## Nb3GaC (Cmcm)
r2SCAN results
bulk modulus: 209 GPa

## C$_{16}$H$_{12}$N$_{2}$ClF (P$\bar{1}$)
G0W0 from r²SCAN results
calculated excess of the least direct gap over the band gap by G0W0, before the exciton: 0.00 eV

## ZnRuO4 (P2/c), (11-1) surface
r2SCAN results
work function: 6.59 eV

## Hg$_{2}$Cd$_{2}$ZnSe$_{5}$ (C2)
the Wannier-Mott model (on r²SCAN's masses and permittivity) results
remark: by the Wannier-Mott model
binding energy of the lowest singlet exciton on G0W0's levels: 0.0066 eV